DFT results

low-density non-crystalline InGaZnO4 (mass density 4.75 g/cm³), O atom (neighbours Ga at 1.88 Å (which has 4 O), Ga at 1.95 Å (4 O), Ga at 2.02 Å (4 O); 1.68 Å from the defect) at an O vacancy (charge +2; the missing O was bonded to 1 In and 2 Ga; nearest metals Ga at 1.9 Å, Ga at 2.0 Å, In at 2.4 Å, Ga at 3.3 Å and Ga at 3.5 Å); LAK with a full core hole on r²SCAN geometries (remark: such values missed their lab check; a learned potential made the glass); O K-edge XANES onset shift (same atom, with defect minus without): 0.14 eV; shift of the intensity-weighted mean energy of the O K-edge absorption vs. the same atom with the defect absent: -0.17 eV